First-principles data

| Formula | Symmetry | System | Functional | E$_g$ (RPBE) [eV] |
|---|---|---|---|---|
| tetragonal As$_4$BaMn$_4$Rb | P4/mmm | compare: elements | RPBE | 0.00 |
| Bi5Ir2O12 | C2/m | compare: mixture | RPBE | 0.00 |
| orthorhombic AsTe$_3$Y$_4$ | Cmmm | compare: mixture | RPBE | 0.00 |
| cubic Pd$_3$Se$_4$ | Fd$\bar{3}$m | compare: mixture | RPBE | 0.00 |
| hexagonal CoGa$_2$Zr$_6$ | P$\bar{6}$2m | compare: mixture | RPBE | 0.00 |
| orthorhombic AsCuSe | Pnma | compare: mixture | RPBE | 0.00 |
| rhombohedral HfN$_2$Zr | R$\bar{3}$m | compare: structure | RPBE | 0.00 |
| cubic CCr$_3$Nb$_3$ | Fd$\bar{3}$m | compare: mixture | RPBE | 0.00 |